First-principles data

Within PET-MAD (a learned potential), a Σ3(112) grain boundary in Mo with C in hole 1 and C in hole 2, in a 2-fold cell is found to have a segregation energy normalized by the number of defects of -1.29 eV and an excess volume V<sub>ex</sub> of 0.544 Å.

Within r²SCAN, the Ru (21-30) GB co-doped with S (interstitial position 1) and C (large-volume substitutional position) is found to have a segregation energy normalized by the number of defects of -1.00 eV, a grain boundary excess energy of 0.817 J m-2, an excess volume V<sub>ex</sub> of 1.01 Å and a specific grain boundary resistance of 1.029 fΩ m².

Within PET-MAD (a learned potential), a (10-14) boundary between ruthenium grains with interstitial oxygen impurities in cavities 1 and 2 is found to have a segregation energy normalized by the number of defects of -1.62 eV, a grain boundary excess energy of -0.321 J m-2 and an excess volume V<sub>ex</sub> of 0.671 Å.

O/Ru(0001) (1000 L O<sub>2</sub> at 400 K) was studied in PET-MAD (a learned potential), where its differential adsorption energy ΔE<sub>diff</sub> of the last O adatoms equals -2.10 eV and its mean ΔE<sub>ads</sub> per adsorbed O atom equals -3.10 eV.

the Cu Σ3(112) GB with interstitial O at site 1 was studied in PET-MAD (a learned potential), where its segregation energy normalized by the number of defects equals -0.814 eV, its grain boundary excess energy equals -0.179 J m-2 and its excess volume V<sub>ex</sub> equals 0.556 Å.

Within r2SCAN (our DFT code, on a learned potential's structure), a (10-15) grain boundary in Ru, second form, with C in hole 2 and its roomy atom taken out is found to have a specific grain boundary resistance of 0.7503 fΩ m².

the Sb_Si defect coordinated to 3 Ge and 1 Si at site 1 in plane 5 of Si<sub>0.5</sub>Ge<sub>0.5</sub>/a-Ti<sub>0.50</sub>(Si,Ge)0.50 junction sample 16 was studied in r2SCAN (VASP, relaxed, spin orbit: False), where its impurity segregation energy from the bulk equals -0.697 eV, its ΔΦ<sub>Bn</sub> equals -0.996 eV and its volume change on adding the dopant equals 9.65 Å³.

the Se_Si defect coordinated to 3 Ge and 1 Si at site 2 in plane 5 of Si<sub>0.5</sub>Ge<sub>0.5</sub>/a-Ti<sub>0.33</sub>(Si,Ge)0.67 junction sample 4 was studied in r2SCAN (VASP, relaxed), where its impurity segregation energy from the bulk equals -0.279 eV, its ΔΦ<sub>Bn</sub> equals -0.484 eV and its volume change on adding the dopant equals 7.34 Å³.

the S-doped Cu Σ27(115) grain boundary (interstitial site 1) was studied in r²SCAN, where its segregation energy normalized by the number of defects equals -0.475 eV, its excess volume V<sub>ex</sub> equals 1.15 Å and its specific grain boundary resistance equals 0.6584 fΩ m².

the selenium dopant at void site 1, surrounded by 1 Ti and 7 Si atoms, in an amorphous Ti<sub>0.50</sub>Si<sub>0.50</sub> contact layer on silicon (wide sample 10) was studied in PET-MAD (a learned potential, unrelaxed), where its impurity segregation energy from the bulk equals 0.946 eV.

Within PET-MAD (a learned potential), an elementary B diffusion step along Si⁰→Si²⁺→O at the rough interface of SiO<sub>2</sub> with (001)-oriented silicon (entry 55, 2.44 Å Si–Si bond, 160° Si–O–Si angle) is found to have an E<sub>form</sub> vs. the atom in crystalline Si of 2.13 eV and a hop reaction energy (E<sub>FS</sub> − E<sub>IS</sub>) of 0.0475 eV.

Within PET-MAD (a learned potential), Si diffusion along the O–Si⁴⁺–O path at the SiO<sub>2</sub>/Si(110) interface (model D, hop around site 25, ∠Si–O–Si = 141° and 127°) is found to have a hop reaction energy (E<sub>FS</sub> − E<sub>IS</sub>) of 0.631 eV and an E<sub>m</sub> of 1.96 eV.